crystal; symmetry; system; method; result
BaSnGeO₅(110) slab; C2/c, no. 15; O-terminated, with Ba beneath; DFT-r2SCAN; "energy of filled surface states above the top of the valence band 1.28 eV; isotropic part of the surface stress tensor (positive for tension) 2.5 N/m"
Sr2MnO4; I4/mmm; (100) surface, ending in Sr2MnO4 over Sr2MnO4; r2SCAN+U; "energy of filled surface states above the top of the valence band 0.14 eV; lowest empty surface level below the bottom of the conduction band 0.73 eV; isotropic part of the surface stress tensor (positive for tension) 2.1 N/m"
Cs3AlTe3; P21/c; (010) surface, ending in Cs over Te; r2SCAN+rVV10; "energy of filled surface states above the top of the valence band 0.14 eV; isotropic part of the surface stress tensor (positive for tension) 0.1 N/m"
Hg₃ZrS₂Cl₆(111̄) slab; P2₁/c, no. 14; Hg-terminated, with Cl beneath; r2SCAN+rVV10; "energy of filled surface states above the top of the valence band 0.89 eV; lowest empty surface level below the bottom of the conduction band 0.21 eV; isotropic part of the surface stress tensor (positive for tension) 0.0 N/m"
MgHg3S4; P-43m; (110) surface, ending in half a plane of Hg2S2 over MgHgS2; r2SCAN+rVV10; "energy of filled surface states above the top of the valence band 0.56 eV; isotropic part of the surface stress tensor (positive for tension) 0.2 N/m"
FeI₂ (ferrous iodide); C2/m, no. 12; (111̄) slab, I-terminated, with Fe beneath; r2SCAN+U+rVV10; "energy of filled surface states above the top of the valence band 0.22 eV; isotropic part of the surface stress tensor (positive for tension) 0.3 N/m"
CaSi(PO₄)₂(112) slab; C2/m, no. 12; O-terminated, with O and P beneath; DFT-r2SCAN; "energy of filled surface states above the top of the valence band 1.49 eV; lowest empty surface level below the bottom of the conduction band 0.11 eV; isotropic part of the surface stress tensor (positive for tension) -0.4 N/m"
LaMoO4; C2/c; (010) surface, ending in 2 O over La; r2SCAN+U; "energy of filled surface states above the top of the valence band 0.40 eV; isotropic part of the surface stress tensor (positive for tension) 1.1 N/m"
HfZrO₄ (HZO); P2₁, no. 4; (101̄) slab, terminated by 2 O, with O beneath; DFT-r2SCAN; "energy of filled surface states above the top of the valence band 0.42 eV; lowest empty surface level below the bottom of the conduction band 0.11 eV; isotropic part of the surface stress tensor (positive for tension) -0.7 N/m"
ZnTi(SO₄)₃(112̄0) slab; R3c, no. 161; terminated by 3 O, with O, S and S₂O₃ beneath; DFT-r2SCAN; "energy of filled surface states above the top of the valence band 1.57 eV; isotropic part of the surface stress tensor (positive for tension) 0.7 N/m"
rock-salt strontia(210) slab; Fm3̄m, no. 225; terminated by half a layer of SrO, with SrO beneath; DFT-r2SCAN; "energy of filled surface states above the top of the valence band 0.46 eV; lowest empty surface level below the bottom of the conduction band 0.81 eV; isotropic part of the surface stress tensor (positive for tension) 0.9 N/m"
B1 cesium fluoride(210) slab; -; terminated by half a layer of CsF, with CsF beneath; DFT-r2SCAN; "energy of filled surface states above the top of the valence band 0.23 eV; isotropic part of the surface stress tensor (positive for tension) 0.2 N/m"